Calculated properties

Calculations on an O atom (bonded to H and C, and to Hf of the surface; donating an H bond to O) of intact adsorbed MeOH on bare amorphous HfO2 (coverage 0.84 per nm²) with r²SCAN+rVV10 (remark: one small patch, and a learned potential made the glass; at best metastable, as a reacted form is lower) yield a d(O–H) of 1.01 Å, a d(O–C) of 1.44 Å, an adsorbate–substrate bond distance d(O–Hf) of 2.20 Å, a d(H···O) of the donated H-bond of 1.71 Å and a height above the topmost non-hydrogen atom of the adsorbate-free surface of 0.1 Å. With r²SCAN+rVV10, we obtain for a surface O atom (bonded to H and Si, and to Ti of the adsorbate; 3.3 Å below the adsorbate-free surface's top heavy atom) beside intact adsorbed TiF4 on (101) surface of α-cristobalite SiO2 bearing 2.4 trimethylsiloxy and 2.4 OH groups per square nanometer (adsorbate coverage of 0.61 per nm²) (remark: one of several forms of this termination) a d(O–H) of 0.97 Å, a d(O–Si) of 1.67 Å and an interatomic distance of the O-Ti bond (substrate to adsorbate) of 2.25 Å. Calculations on an O atom (bonded to H and O) of intact adsorbed H2O2 on bare W(110) (coverage 0.88 per nm²) with r²SCAN+rVV10 (remark: at best metastable, as a reacted form is lower) yield a d(O–H) of 0.98 Å, an O–O bond length of 1.50 Å and a height above the topmost non-hydrogen atom of the adsorbate-free surface of 3.1 Å. Calculations on a surface O atom (bonded to H and Zr, and to Ta of the adsorbate; 0.8 Å above the adsorbate-free surface's top heavy atom) beside intact adsorbed Ta(NMe2)5 on hydroxylated m-ZrO2(-111) slab with 4.5 bridge-bonded OH per nm² of surface (adsorbate coverage of 0.75 per nm²) with r²SCAN+rVV10 (remark: at best metastable, as a reacted form is lower; a bond of the surface opens) yield a d(O–H) of 0.97 Å, a d(O–Zr) of 2.13 Å and an interatomic distance of the O-Ta bond (substrate to adsorbate) of 2.19 Å.